{"formula": "wet-etch reaction in which aqueous F⁻ breaks the Ge-H bond of a Ge(SiH3)2(OH)-H cluster modeling SiGe", "case": "3 further explicit waters, etchant at 1 mol/L, associative path", "xc": "ωB97M-V/SMD//B3LYP-D4", "remark": "this method missed its lab check; no saddle was found, so a constrained structure stands in for it", "free energy of the Ge–F bond-forming transition state TS1 relative to the isolated reactants at 25 °C [kJ/mol]": 63.1}
{"formula": "HfCp(NMe2)3 adsorbed on bare Ti(0001)", "case": "coverage 0.84 per nm², reacted: split into HfC11H21N3 (on Ti) and 2 × H (on Ti), 2 C-H bonds opened", "xc": "vdW-DF2", "remark": "the same calculation in r2SCAN+rVV10 missed its lab check; other products may be lower", "reactive adsorption energy from the gas (negative if exothermic) [eV]": -3.92}
{"formula": "amorphous InGaZnO4", "case": "O atom (bonded to 3 In; 3.06 Å from the defect) at interstitial H (charge -1; as H on metal; nearest metals Zn at 1.6 Å, In at 2.1 Å, Zn at 2.8 Å, In at 3.0 Å and Ga at 3.3 Å)", "xc": "LAK on r2SCAN geometries", "remark": "such values missed their lab check; a learned potential made the glass; usually not the lowest form at this charge", "C_Q(¹⁷O) [MHz]": 4.30}
{"formula": "Si(100)-(2×1), with one Cl on each dimer atom", "case": "etch step (*Si)2(*SiCl)GeCl → the surface without it + GeCl2(g) (GeCl2 leaving, with its neighbour's Cl; Ge in place of the reacting Si atom), 1.18 nm² cell", "xc": "rev-vdW-DF2//r2SCAN+rVV10", "remark": "r2SCAN+rVV10 missed its lab check on barriers; a spin crossing wasn't calculated; for the first to leave a perfect terrace; the products lie above the transition state; the saddle covers only part of the step", "kinetic barrier [eV]": 3.10}
{"formula": "TiN(001)/a-HfO2/TiN(001) MIM structure with 5.2 added oxygen atoms per nm²", "case": "Ti atom (bonded to 5 N at 2.00 to 2.15 Å and 1 C at 2.15 Å; bonded to the added C; in the electrode's outer plane) at C on O's site (in the electrode's outer plane) in a stack", "xc": "PBEsol ΔSCF on r2SCAN geometries", "remark": "atoms' shifts narrowly missed their lab check; one small model of the interface; the stack has a lower, rebuilt form; includes a wider rearrangement of the stack; atoms move off their sites", "Ti 2p BE shift vs. the same atom without the defect [eV]": -0.42, "initial-state component of the Ti 2p CLS vs. the same atom in the defect-free cell [eV]": -0.14, "final-state component of the Ti 2p CLS vs. the same atom in the defect-free cell [eV]": -0.28}
{"formula": "bare W(110)", "case": "reaction CH3O3S* + H2 → MeSO3H + H* at a full inhibitor layer of methanesulfonic acid (bound by MeSO3H → CH3SO3* + ½ H2; 6.1 per nm²), 1.48 nm² cell, gas at 10 Pa", "xc": "transition-state theory on r2SCAN+rVV10", "remark": "this method missed its lab check on layers' densities and losses", "Ea,des of the gaseous product at 250 °C (Arrhenius) [eV]": 0.70, "log10 of the prefactor of desorption of the gaseous product in s⁻¹ at 250 °C": 18.7, "log10 k_des (k_des in s⁻¹) for the gaseous product at 250 °C": 11.9}
{"formula": "isolated neutral Br–W diatomic system", "case": "lowest electronic state found, the interaction energy over the bare nuclei's repulsion", "xc": "scalar-relativistic r2SCAN", "remark": "not checked against measurements; lacks spin-orbit coupling, which matters here", "screening function at an interatomic distance of 1.1 Å": 0.00391, "screening function at an interatomic distance of 1.2 Å": 0.00277, "screening function at an interatomic distance of 1.3 Å": 0.00192, "screening function at an interatomic distance of 1.4 Å": 0.00131, "screening function at an interatomic distance of 1.5 Å": 0.000877, "screening function at an interatomic distance of 1.6 Å": 0.000551}
{"formula": "first transition state in the aqueous cleavage of the Si-O bond of Si(NH2)(OH)2-OSiH3 (a cluster model of silicon oxynitride) by water (helped by H3PO4)", "case": "3 further explicit waters, etchant at 1 mol/L, associative path; at this point: Si-O forms", "xc": "B3LYP-D4/C-PCM", "silicon–oxygen separation along the bond to the leaving group [Å]": 1.624, "modulus of the imaginary frequency ωi [cm^-1]": 139, "r(Si–O, forming) [Å]": 2.299, "angle θ between the incipient bond and the bond to the leaving group (LG) [°]": 83}
{"formula": "3C-SiC (space group F-43m) doped with 1.5×10²¹ cm⁻³ Te occupying 3.12% of the C sites", "case": "periodic array of neutral dopants, at the undoped r2SCAN lattice, no spin-orbit coupling", "xc": "LAK on r2SCAN geometries", "remark": "not checked against measurements", "dopant-induced VB edge shift (host-core reference) [eV]": 0.074, "Bloch character retained by the valence band edge [%]": 86, "percentage contribution of tellurium to the valence band maximum (VBM) [%]": 12, "shift of the conduction band minimum on doping, referenced to the host atomic cores [eV]": -0.299, "spectral weight retained by the conduction band edge [%]": 97, "projection of the CBM state onto Te [%]": 4.4}
{"formula": "CH4 adsorbed on the Al/Co termination of CoAl(110)", "xc": "rev-vdW-DF2", "ΔZPE_ads [eV]": 0.02, "Bader charge on the adsorbate (net) [e]": -0.03, "adsorbate-induced work function change, one adsorbate per 0.91 nm² [eV]": -0.05, "wavenumber of the stiffest harmonic adsorbate mode [cm^-1]": 3054}
{"formula": "wurtzite AlN with Lu on 33.3% of the cation sites", "case": "(0001) film at +2% biaxial strain, one quasi-random Al32Lu16N48 cell", "xc": "DFT (LDA)", "remark": "not checked against measurements", "low-frequency dielectric constant for E ⊥ c, clamped cell": 9.95, "static relative permittivity εr along c at constant strain": 14.19}
{"formula": "diffusion of the Si self-interstitial along the coincidence interface of B20 CoSi(001) with Ru(0001)", "case": "matched at 5:15 surface cells, rotated by 11.6°, Ru strained by 2.5% and -1.4%", "xc": "DFT (r2SCAN)", "remark": "this method missed its lab check; an idealized interface; the host has moments that may be an artifact; not relaxed in its magnetic state; the defect's lowest form includes an antisite, and might come apart; the interface was relaxed in a higher electronic state", "defect segregation energy, E_seg, from the CoSi bulk to the boundary (negative for attraction) [eV]": -5.00}
{"formula": "Σ55 (9-52)[11-2] symmetric tilt grain boundary in bcc Ta", "xc": "DFT (r2SCAN)", "remark": "not checked against measurements; may depend on the cell's size", "Griffith work of fracture to the crystal's plain, relaxed surfaces [J/m²]": 4.31}
{"formula": "SiC", "sg": "P63mc", "case": "4H polytype, in shear on (11-22) along [-1-123], other stresses relaxed", "xc": "DFT (PBEsol)", "remark": "the same calculation in r2SCAN missed its lab check", "ideal shear strength (first maximum of the true stress) [GPa]": 30.0}
{"formula": "gaseous Hthd⁺", "case": "doublet, cation of: 2,2,6,6-tetramethyl-3,5-heptanedione (enol)", "xc": "ωB97X-D3(BJ)", "shortest C–H bond length [Å]": 1.090, "length of the longest C–H bond [Å]": 1.101, "shortest C–C bond distance [Å]": 1.460, "longest C–C bond [Å]": 1.548, "shortest C–O bond length [Å]": 1.239, "length of the longest C–O bond [Å]": 1.268}
{"formula": "gaseous MoEtCl3⁺", "case": "rearranged, cation of: trichloro(ethyl)molybdenum", "xc": "ωB97M-V//ωB97X-D3(BJ)", "spin multiplicity of the ground state": 2}
{"formula": "hydroxylated monoclinic HfO2(-111), with 2.3 terminal OH and 2.3 bridging OH per nm², then modified (OH replaced by Cl: 0.8 per nm²)", "case": "recoil ejection of Cl from the surface, kick along the outward normal to the Cl atom, which has 3 Cl-Hf bonds to the surface and is outermost, 1.31 nm² cell at 0 K, one trajectory after a recoil of 6.254 eV", "xc": "r2SCAN molecular dynamics", "remark": "the fragment may still share charge with the slab where its flight was stopped", "outward normal displacement of Cl at t = 8.8 fs [Å]": 0.51, "outward normal displacement of Cl at t = 19.3 fs [Å]": 1.07, "outward normal displacement of Cl at t = 28.3 fs [Å]": 1.52, "outward normal displacement of Cl at t = 38.8 fs [Å]": 2.01, "outward normal displacement of Cl at t = 50.8 fs [Å]": 2.54}
{"formula": "cubic BAs", "sg": "F-43m", "case": "Na migration by the interstitial mechanism, path: the lowest for long-range travel, charge +1", "xc": "DFT (PBEsol)", "remark": "not checked against measurements", "migration energy barrier [eV]": 1.88, "ΔVm (> 0 if the migration barrier rises under compression) [Å3]": 3.2, "strain derivative of the migration barrier for biaxial strain in the (001) plane (tensile positive) [meV/%]": -42, "minimum strain derivative of the migration barrier over orientations, uniaxial stress along [110] (tensile strain positive) [meV/%]": -80, "(∂Em/∂ε)_max over orientations, uniaxial stress along [110], tension positive [meV/%]": 39}
{"formula": "reaction CH* → C* + H* on Si-terminated HfSi(210) (axes b < c < a)", "xc": "harmonic transition-state theory on rev-vdW-DF2", "remark": "this method missed its lab check on barriers; the surface itself rearranges", "lg(k_rev/s⁻¹) at 300 °C, site-normalised, unit coverages": 7.1}
{"formula": "amorphous indium-zinc oxide (1:3 In:Zn)", "case": "H atom (of a hydroxyl; nearest O at 0.972 and 2.11 Å; its O has Zn at 2.12 Å (which has 5 O), Zn at 2.14 Å (4 O), In at 2.25 Å (5 O)) at an O vacancy holding two H (charge +2; as one H on metal and a hydroxyl; the missing O was bonded to 1 In and 3 Zn; nearest metals Zn at 2.0 Å, Zn at 2.3 Å, Zn at 2.4 Å, In at 2.4 Å and Zn at 3.2 Å)", "xc": "HSE06 on r2SCAN geometries", "remark": "such values missed their lab check, which had only other elements; a learned potential made the glass", "²H quadrupole coupling constant C_Q [MHz]": 0.277, "EFG asymmetry parameter η": 0.04}
{"formula": "LaPd2As2", "sg": "I4/mmm", "case": "r2SCAN structure", "xc": "HSE06 + Boltzmann transport with a constant relaxation time", "remark": "the same calculation in r2SCAN missed its lab check on Hall coefficients for a constant mean free path", "ordinary RH at 295 K (H ∥ a, low-field limit, negative if electron-like) [×10⁻¹⁰ m³/C]": 1.85, "low-field ordinary Hall coeff. (295 K, B ∥ c, n-type negative) [×10⁻¹⁰ m³/C]": 0.972, "direction-averaged ordinary low-field Hall coefficient RH at 295 K (negative for electrons) [×10⁻¹⁰ m³/C]": 1.56}
{"formula": "bare Ru(0001)", "case": "O atom (bonded to C, and to Ru of the surface; one of 3 alike) of intact adsorbed tricarbonyl(2,3-dimethylbutadiene)ruthenium, coverage 0.99 per nm²", "xc": "r2SCAN ΔSCF on r2SCAN+rVV10 geometries", "remark": "its lab check passed, but had no case like this; at best metastable, as a reacted form is lower", "binding energy of the O 1s photoemission line (zero at the Fermi level, calibrated using one measured line) [eV]": 530.90}
{"formula": "adsorbate-free Ru(0001) against model SiOCH (methylated a-SiO2, 2.8 Si-bound CH3 and 1.4 OH per square nanometre)", "case": "initial uptake of tricarbonyl(2,3-dimethylbutadiene)ruthenium after the inhibitor acetic acid (100 Pa; a full layer wherever it stays), precursor at 10 Pa", "xc": "transition-state theory on rev-vdW-DF2//r2SCAN+rVV10 (no better than guessing on published processes)", "remark": "this method missed its lab check on sticking probabilities; first steps on ideal surfaces, not a film's selectivity; one patch of a glass that a learned potential made; the slab may have a lower form; this approach missed its lab check on selectivity; uptake on Ru(0001) is rough; uptake on SiOCH may be too high", "orders of magnitude by which uptake on Ru(0001) is faster than on SiOCH at 150 °C": -11.8, "orders of magnitude by which uptake on Ru(0001) is faster than on SiOCH at 250 °C": -9.8, "orders of magnitude by which uptake on Ru(0001) is faster than on SiOCH at 350 °C": -8.4}
{"formula": "amorphous TiO2 surface with an OH density of 4.1 nm⁻²", "case": "reaction O-H* + Hf(NMe2)4 → O-Hf(NMe2)3* + HNMe2 (Hf(NMe2)4 = tetrakis(dimethylamido)hafnium) at a full inhibitor layer of 3-hexyne (bound by hexyne + H* → C6H11*; 2.7 per nm²), less one molecule per cell,, 1.46 nm² cell, gas at 10 Pa", "xc": "transition-state theory on optB88-vdW//r2SCAN+rVV10", "remark": "not checked against measurements; from a constrained structure, not a true saddle; one patch of a glass that a learned potential made; the separated products may be too high; the top may be a constrained point on the way into the layer; with estimated vibrations", "log10 of the net rate per site in s⁻¹ at 150 °C, ignoring competing reactions": 3.3, "log10 of the net rate per site in s⁻¹ at 250 °C, ignoring competing reactions": 2.1, "log10 of the net rate per site in s⁻¹ at 350 °C, ignoring competing reactions": 1.3}